RuIr2Te6 (ruthenium iridium telluride) in C2/m, No. 12 was studied in r²SCAN, where its field gradient Vzz (Ru) equals -3.54 ×10²¹ V/m², its field gradient's asymmetry (Ru) equals 0.26, its quadrupole coupling size (Ru) equals 39.4 MHz and its highest NQR line (Ru) equals 11.7 MHz.